Compound, Space group, System, Theory, Remark, Result
beta-gallium(III) oxide, "C2/m, monoclinic", "carbon substitutional on oxygen, 3-fold O site with 2 tetrahedral Ga neighbors, q = +4, C relaxes off-site into a C_i–V_O-like configuration, without free-carrier scattering, defect density 1e20 cm^-3", PBEsol (partly with r2SCAN force constants) + T-matrix and Boltzmann transport, "the same calculation in r2SCAN missed its lab check on dopants that give free carriers; the defect's scattering is probably a little low; the longest shear waves are probably too slow; rough, as an atom is too loosely held to be harmonic", mean phonon-defect scattering rate τ⁻¹ at 1 THz from the force-constant perturbation V_K alone 35 ns⁻¹
"Ta(NMe2)5 adsorbed on hydroxylated anatase TiO2(001), with 4.7 terminal OH per nm²", -, "coverage 0.78 per nm², intact", r2SCAN+rVV10, "the gap nearly closes, so it's sensitive to the cell and method; the real surface's reconstruction is left out; at best metastable, as a reacted form is lower in r2SCAN+rVV10", net Bader charge of the adsorbate 0.11 e; adsorbate-induced shift of the vacuum level -0.52 eV
H-covered 4H-SiC(11-20), -, "reaction SiH3(g) + H* → SiH4(g) (abstraction by a radical) at a surface Si atom, 1.07 nm² simulation cell", RPBE//r2SCAN+rVV10, r2SCAN+rVV10 missed its lab check on barriers; a barrierless path may exist, "transition-state energy relative to the adsorbed state 0.14 eV; TS energy vs. separated reactants 0.21 eV; E_b,rev referenced to the adsorbed products 0.31 eV; maximum uphill energy along the full pathway through desorption, from any state to any later one 0.21 eV"
the reaction Rh(acac)* + H* → Rh* + Hacac* on Si-terminated MnP-type RhSi(011) (axes b < a < c), -, "Hacac: acetylacetone (enol), acac: acetylacetonate", rev-vdW-DF2, "this method missed its lab check; the saddle is only one stage's, and another may be higher; the barrier may be far too high, as the path may not begin at the reactant's lowest pose; DFT didn't follow the whole path", barrier height from the separately adsorbed reactants 1.82 eV